{"formula": "K2TlI3", "sg": "Immm", "xc": "r2SCAN", "r²SCAN energy gap without spin-orbit interaction [eV]": 3.69}
{"formula": "tetragonal AlCs2HF4", "sg": "P4/mmm, No. 123", "xc": "r2SCAN", "r²SCAN energy gap without spin-orbit interaction [eV]": 4.91}
{"formula": "cubic ordered Na0.25Li0.75MgF3", "sg": "Im-3, No. 204", "xc": "r2SCAN", "r²SCAN energy gap without spin-orbit interaction [eV]": 8.28}
{"formula": "TlAgTeBr6", "sg": "P312", "xc": "r2SCAN", "r²SCAN energy gap without spin-orbit interaction [eV]": 1.73}
{"formula": "cubic Ba6PoO8", "sg": "Fm-3m, No. 225", "xc": "r2SCAN", "r²SCAN energy gap without spin-orbit interaction [eV]": 2.56}
{"formula": "rhombohedral Ag2TlAsCl6", "sg": "R3, No. 146", "xc": "r2SCAN", "r²SCAN energy gap without spin-orbit interaction [eV]": 2.72}
{"formula": "orthorhombic RhCdCsF6", "sg": "Imma, No. 74", "xc": "r2SCAN", "r²SCAN energy gap without spin-orbit interaction [eV]": 1.54}
{"formula": "monoclinic Rb6IBr2Cl3", "sg": "C2/m, No. 12", "xc": "r2SCAN", "r²SCAN energy gap without spin-orbit interaction [eV]": 4.52}